Simulation summary

When LiBr (Fm-3m) is measured, the band gap is 7.6 eV (NaCl structure).
Q: What does GW (G₀W₀@PBE) give for rock salt lithium bromide?
A: The calculated direct gap Eg,dir is 7.382 eV.

Q: What does r2SCAN meta-GGA give for Cs₂SnBrClI₄ (I4mm) (-1.5% biaxial strain in the (001) plane)?
A: The volume per atom is 42.1 Å^3/atom.

Q: What does MACE-MPA-0 (machine-learned potential) give for Rb₂OsCl₃Br₃ (Fmm2) (remark: without LO-TO splitting)?
A: The highest optical phonon frequency at Γ is 295 cm⁻¹.

Q: What does MACE-MPA-0 (machine-learned potential) give for Pt3CoGeSi3 (Pm) (at 16 GPa)?
A: The volume per atom is 13.8 Å^3/atom.

Task: estimate the MACE-MPA-0 (machine-learned potential) result for Ge₃Sn (P4̄m2).
Answer: volume per atom 26.1 Å^3/atom

Q: What does r2SCAN meta-GGA give for BaO (baria) (P4/nmm) (on the lattice of PbO)?
A: The hole effective mass mh* harmonically averaged over directions is 1.512 m₀.

Task: estimate the DFT (PBE) result for a two-dimensional structure of HfTaSe₄ (-2% uniaxial strain in its plane, at right angles to a shortest lattice vector).
Answer: vacuum work function 4.82 eV

Task: estimate the MACE-MPA-0 (machine-learned potential) result for Co₂Pt₂GeSi₃ (Pm).
Answer: E_form -0.57 eV/atom